Simulation summary

Formula & Space group & System & Method & Remark & Result \\
\hline
interstitial F in amorphous Ga2O3 & - & at a site where it rests at charge -1 as a fluoride ion, with F bonded to Ga at 1.89 Å, Ga at 1.97 Å, Fermi level at the conduction band minimum, against ½F2 & r2SCAN meta-GGA & a learned potential made the glass; not checked against measurements; one site in one model & defect formation energy, q = -1 -3.88 eV \\
the reaction Sc(cyclo[CCHCHCHCH])Cp2* → ScCp2* + cyclo[CCHCHCHCH]* on Sc/Si-terminated ScSi(010) (axes c < a < b) & - & - & r2SCAN+rVV10//rev-vdW-DF2 & the same calculation in rev-vdW-DF2 missed its lab check; an adsorbate's ring lies on the surface, and has nearly left its metal; the saddle has no imaginary mode on a rigid slab; the barrier may be too low, as DFT didn't follow the whole path & barrier height from the adsorbed reactant to the transition state 0.95 eV \\
the reaction MoO2(acac)2* → MoO(acac)2* + O* on Mo(321) precovered with 5.4 Si per nm² & - & 1.67 nm² cell, acac: acetylacetonate & rev-vdW-DF2 & - & length of the breaking Mo-O bond in the transition state 2.56 Å; ν‡ (magnitude of the imaginary frequency, fixed slab) 36 cm-1; Q_ads^TS (Bader, net) -1.61 e; zero-point energy correction to the forward activation energy -0.02 eV \\
H interstitial in 4:1:1 (In:Sn:Zn) amorphous In-Sn-Zn oxide & - & electron chemical potential at the CBM, ½H2 as the reservoir & HISS & a learned potential made the glass; not checked against measurements & σ(E_f) over sites, q = +1 0.31 eV; intersite standard deviation of the energy of formation at charge -1 (hydride centres only at charge -1) 0.41 eV \\
amorphous 3:1:2 indium-gallium-zinc oxide & - & 12 non-hydroxyl O atoms (those within 4 Å of the defect) at interstitial H (charge +1; as a hydroxyl; nearest metals Zn at 2.3 Å, Zn at 2.5 Å, Zn at 2.8 Å, Ga at 3.1 Å and Zn at 3.1 Å) & r2SCAN meta-GGA & not checked against measurements; a learned potential made the glass; without the cell's charged background, about 0.2 eV higher per unit of positive charge & average O 1s XPS binding-energy shift (initial-state approximation, referenced to the same atoms without the defect) -0.04 eV \\
atomic I on Si-terminated IrSi(011) (b < a < c setting) with 19.1 Ir per nm² preadsorbed & - & slab area 1.57 × 10⁻¹⁴ cm² per cell & rev-vdW-DF2 & this method missed its lab check on clean surfaces; the surface itself rearranges & chemisorption or physisorption energy (negative if bound) -3.11 eV; coverage-induced change in adsorption energy from the clean surface (positive if weaker) -0.55 eV \\
Ge-substituted cubic BN (F-43m) ([Ge] = 2.7×10²¹ cm⁻³, 3.12% of N sites) & - & without spin-orbit coupling, r2SCAN cell size and shape kept as before doping, periodically spaced neutral dopants, local point group 3m & TASK on r2SCAN geometries & not checked against measurements; another form is close in energy, and other methods may prefer it & doping-induced energy shift of the lowest sublevel of the split minority-spin conduction band minimum -0.083 eV; minority-spin CB edge spectral weight in the lowest split component 31 %; doping-induced energy shift of the second-lowest CBM sublevel, minority spin 0.108 eV; spectral weight of the second-lowest-energy component of the split conduction band minimum in the minority-spin channel 65 % \\
reaction Mo((CH3)3CN)(N(CH3)2)2* → Mo((CH3)3CN)(N(CH3)2)* + N(CH3)2* on Mo/N-terminated β-Mo2N(001) & - & - & harmonic transition-state theory on r2SCAN+rVV10//rev-vdW-DF2 & the same calculation in rev-vdW-DF2 missed its lab check on barriers; the program warned about an electronic state; only an estimate, as no saddle converged & log10 of the rate constant of the forward reaction in s⁻¹ at 200 °C 7.8; log10 of the rate constant of the forward reaction in s⁻¹ at 300 °C 8.7; log10 of the rate constant of the forward reaction in s⁻¹ at 400 °C 9.3; log10 of the reverse rate constant in s⁻¹ at 300 °C, per site at unit coverages 8.2 \\
a shorted capacitor of polar (Pca21) Hf0.5Zr0.5O2 (111) between Pt(111) electrodes & - & 6 cation planes thick, ordered alloy, fcc Pt strained to fit the film, abrupt single-domain model, polarization counted from cubic fluorite, with 1/2 O added for each outermost cation at its top interface, polarized toward the top interface & RPBE on r2SCAN+rVV10 geometries & the same calculation in HSE06 missed its lab check; an electrode reconstructed; the film became distorted at an interface & electron barrier height for polarization directed away from the interface 2.39 eV; Φ_n (P pointing toward the interface) 3.25 eV; p-type Schottky barrier with polarisation pointing away from the interface 1.80 eV; Schottky barrier for holes Φ_Bp (P toward the contact) 0.94 eV \\
ZrSSe (S-Zr-Se from the top) on SnSe2 halfway between AbC AcB and AbC BaC stacking & - & site letters run upward, cations lowercase and anions uppercase, layers constrained to equal in-plane lattice constants & optB86b-vdW & not checked against measurements & electrostatic potential of the top vacuum region relative to the bottom one 11.9 mV \\
the gas-phase abstraction In(CH3)3 + O → In(CH2)(CH3)2 + OH & - & - & PBE0-D3(BJ)//ωB97X-D3(BJ) & - & ΔH of reaction at 298 K -15.6 kJ mol⁻¹ \\
AlHMe2 adsorbed on bare monoclinic HfO2(-111) & - & 0.76 intact molecules per nm² & r2SCAN+rVV10 & - & surface distortion energy 0.74 eV; adsorbate preparation energy 0.79 eV; adsorbate-surface interaction energy E_int at the adsorbed geometry -4.33 eV; nonlocal vdW term of the adsorption energy -0.34 eV \\
hydroxylated bixbyite Y2O3(111) facet with bridging OH groups at a density of 3.1 per square nanometre & - & reaction OH* + MeOH → OMe* + H2O (surface group's replacement), simulation box cross-sectional area: 1.94 nm2 & HSE06-D3(BJ)//r2SCAN+rVV10 & not checked against measurements & binding energy of the reactant to the surface (negative if bound) -1.19 eV \\
amorphous 1:1:2 indium-gallium-zinc oxide & - & O atom (bonded to 2 In and 2 Zn; 3.75 Å from the defect) at interstitial H (charge -1; as a hydroxyl; nearest metals Ga at 2.3 Å, Ga at 2.4 Å, In at 2.8 Å, In at 2.8 Å and Zn at 2.9 Å) & HSE06 on r2SCAN geometries & such values missed their lab check; a learned potential made the glass; it may ionize in a larger cell; metals trap two of the electrons, and in HSE06 such forms are almost never as stable as charge +1; includes a lasting rearrangement of the glass & C_Q(¹⁷O) 2.78 MHz \\
charge-compensated Ba-doped tetragonal Hf0.5Zr0.5O2 (P42/nmc) with Ba on 6.25% of cation sites and vacancies on 3.12% of O sites & - & Hf15Zr15Ba2O62 SQS supercell, one configuration, matched to the polar phase's (111) plane at 0% biaxial strain, own lowest-energy orientation & DFT (PBEsol) & not checked against measurements; the tetragonal cell is distorted, and is tetragonal only on average & smallest pseudocubic lattice constant 5.097 Å; intermediate edge length of the pseudocubic cell 5.162 Å; max(a_pc, b_pc, c_pc) 5.188 Å \\
gas-phase ion-pair formation e⁻ + SiF2(SMe) → SiF2⁻ + SMe⁺ (rearranged) + e⁻ & - & - & CCSD(T)//ωB97X-D3(BJ) & not checked against measurements & 0 K thermochemical limit for the reaction 9.22 eV \\
SiO2 on a 4H-SiC(1-100) substrate & - & Si atom (bonded to 4 O at 1.58 to 1.81 Å; 3.9 Å from the defect's centre; 3.0 Å into the amorphous SiO2 from the interface) at an O vacancy (charge +1; spin moment 1 μB; 4.6 Å into the amorphous SiO2 from the interface) in a stack & PBEsol ΔSCF on HSE06 geometries & atoms' shifts narrowly missed their lab check; one small model of the interface; atoms move off their sites; the frozen core made Si's shifts 12% too large in test molecules; includes this model's interface dipole & final-state contribution to the Si 2p core-level shift relative to the mean line inside defect-free 4H-SiC 1.25 eV \\
bcc wolfram & - & Mo–vacancy pair moving on the W sublattice, path: the lowest for long-range travel & DFT (PBEsol) & a rival form or path lies close; this method missed its lab check & activation volume for migration (positive when the barrier increases with pressure) 0.6 Å3; dE_m/dε for in-plane biaxial strain, (110) plane (ε > 0 in tension, min. over orientations) -71 meV/%; strain derivative of the migration barrier for biaxial strain in the (110) plane (tensile positive), maximum over orientations 43 meV/%; strain coefficient of the migration energy under uniaxial tension along [100] -5 meV/% \\
splitting of surface-bound Si3H8 into surface-bound SiH3SiHSiH3 and one hydrogen adatom on the Si termination of C54-TiSi2(111) precovered with CH3 at an areal density of 10.3 nm⁻² & - & slab area 1.36 × 10⁻¹⁴ cm² per cell & r2SCAN+rVV10//rev-vdW-DF2 & the same calculation in rev-vdW-DF2 missed its lab check on clean surfaces' barriers; the layer has a lower arrangement that the search missed; the surface itself rearranges; the layer rearranges into a lower form than its reference; may include a further rebuilding of the surface; the barrier may be too low, as DFT didn't follow the whole path & apparent activation energy relative to the gas-phase reactant 1.25 eV \\
Si(100)-p(2×2) (clean, buckled dimers) & - & C atom (bonded to 3 F and C; one of 2 alike) of intact adsorbed hexafluoroacetylacetone (enol), surface coverage 0.85 nm⁻² & r2SCAN ΔSCF on r2SCAN+rVV10 geometries & not checked against measurements & initial-state part of the C 1s shift (relative to C bonded to 3 F and C in gaseous Hhfac, a mean over 2 such atoms) -0.34 eV \\
α-cristobalite SiO2 (101) with a trimethylsiloxy grafting density of 2.4 nm⁻² and a surface OH density of 2.4 nm⁻² & - & C atom (in a molecule with no bond to the surface; bonded to 3 H and C; one of 4 alike) of intact adsorbed Hf(NEtMe)4, surface coverage 0.61 nm⁻² & PBEsol ΔSCF on r2SCAN+rVV10 geometries & its lab check passed, but had no case like this; one of several forms of this termination & C 1s BE (vs. E_vac of the adsorbate-free surface, one-point calibration to experiment) 289.28 eV \\
homogeneous gas reaction in which HfHCl3 and SiH4 swap ligands to yield HfH2Cl2 and SiH3Cl & - & - & transition-state theory with Eckart tunneling on CCSD(T)//ωB97X-D3(BJ) & not checked against measurements; its basis overbinds saddles with such heavy atoms, so the barrier is probably too low & common logarithm of the high-pressure limiting rate coefficient in cm³ molecule⁻¹ s⁻¹ at 100 °C -28.9; common logarithm of the high-pressure limiting rate coefficient in cm³ molecule⁻¹ s⁻¹ at 200 °C -25.7; common logarithm of the high-pressure limiting rate coefficient in cm³ molecule⁻¹ s⁻¹ at 300 °C -23.5; common logarithm of the high-pressure limiting rate coefficient in cm³ molecule⁻¹ s⁻¹ at 400 °C -22.0 \\
amorphous 1:3:6 indium-gallium-zinc oxide & - & Zn atom (neighbours O at 1.89, 1.95, 1.97 and 2.00 Å; nearest metal Ga at 3.10 Å; 3.9 Å from the defect) at an O vacancy holding one H (charge 0; as H on metal; the missing O was bonded to 4 Zn; nearest metals Zn at 1.8 Å, Zn at 2.2 Å, Zn at 2.8 Å, Zn at 2.9 Å and In at 3.4 Å) & r2SCAN meta-GGA & not checked against measurements; a learned potential made the glass; it may ionize in a larger cell; the isotropic part lacks core polarization; this form is never the stable one in HSE06 & Fermi contact term a_iso for ⁶⁷Zn 16.5 MHz; smallest-magnitude principal value of the ⁶⁷Zn hyperfine tensor 15.5 MHz; principal value of A(⁶⁷Zn) with the second-largest magnitude 15.8 MHz; largest-magnitude principal value of the ⁶⁷Zn hyperfine tensor 18.0 MHz \\
unterminated a-Al2O3 slab & - & etch step *AlBr + HBr(g) → *AlBr-Br + H (on 1 Br) (HBr splitting its H-Br bond; once the site has reacted with 1 HBr), initial Al coordination: O at 1.71, O at 1.79, O at 1.82, Br at 2.27 Å, lateral cell area 1.11 nm² & RPBE//r2SCAN+rVV10 & not checked against measurements; a lower path may exist; one patch of a glass that a learned potential made & E(TS) − E(adsorbed reactants) 0.81 eV; saddle-point energy relative to the separated-reactant asymptote 0.64 eV \\
single Pt atom adsorbed at the B step edge (triangular microfacet) of Ti(0001) & - & - & RPBE & - & relative energy of the lower-edge step site (terrace = 0) -0.236 eV \\
Cr at the coincidence interface of Mo(110) with Si-terminated 3C-SiC(111) & - & substituting on the most compressed Mo site, one solute atom per 0.84 nm², matched at 6:5 surface cells, rotated by 19.5°, SiC strained by 2.3% and 0.2% & r2SCAN meta-GGA & not checked against measurements; an idealized interface, with no sites tried inside the SiC & E_seg relative to a substitutional site in bulk Mo (negative if bound) -0.06 eV \\
gaseous HNMe2 & - & name: dimethylamine & binary-encounter-Bethe (BEB) theory on G0W0 levels//ωB97X-D3(BJ) & not checked against measurements & total electron-impact ionization cross section at 70 eV 8.84 Å²; total electron-impact ionization cross section at 100 eV 8.63 Å²; total electron-impact ionization cross section at 200 eV 6.86 Å²; total electron-impact ionization cross section at 500 eV 4.03 Å²; total electron-impact ionization cross section at 1000 eV 2.44 Å² \\
Ge(111) with one H on each top Ge atom & - & etch step I(g) → I (on its neighbour Ge), with the surface's Ge-Ge parted (the first reaction of I• near the Ge-Ge back bond of (*Ge)GeI3; once the site has reacted with 2 HI), periodic surface cell, 1.25 nm² in area & rev-vdW-DF2//r2SCAN+rVV10 & not checked against measurements; its electronic state is in doubt; without the halogen atom's spin-orbit coupling & reaction energy from the separated reactants to the product -1.55 eV \\
pristine Rh(111) & - & ordered monolayer of the carboxylic acid C11H5F17O2 (R-COOH → RCOO* + ½ H2, R = 1H,1H,2H,2H-perfluorodecyl), 2.3 molecules/nm², 1 per cell & rev-vdW-DF2 & not checked against measurements & average reaction energy per adsorbate (uncoated surface and gas as reference, negative = favourable) -1.36 eV; reaction energy per unit area relative to the uncoated surface and gas-phase molecules (negative = favorable) -3.1 eV/nm²; work function Φ of the uncoated substrate 5.46 eV \\
cristobalite-like germanium(IV) selenide & I-42d, no. 122 & C_Se center & DD-RSH-CAM & a charge may not be stable & (+/2+) defect level above the top of the valence band 0.24 eV; (+/2+) defect level below the bottom of the conduction band 2.61 eV \\
amorphous In-Zn-O with In:Zn = 1:2 & - & In atom (with a share of the trapped electrons; neighbours O at 2.09, 2.19, 2.23 and 2.26 Å; nearest metal Zn at 2.94 Å; 1.9 Å from the defect) at an O vacancy (charge 0; the missing O was bonded to 1 In and 2 Zn; nearest metals Zn at 1.6 Å, Zn at 1.6 Å, In at 1.9 Å, Zn at 3.3 Å and Zn at 3.4 Å) & LAK on r2SCAN geometries & such values missed their lab check, which had only other elements; a learned potential made the glass & ¹¹⁵In NMR quadrupolar coupling parameter C_Q 322 MHz; electric field gradient asymmetry parameter 0.17 \\
α-trisilicon tetranitride & - & Gd_Si center, Wyckoff 6c, CN = 4 (N), d_avg = 1.74 Å & HSE06 hybrid DFT & a charge may not be stable; the carriers may be the host's own; not checked against measurements & q_min (lowest stable charge state) -5 e \\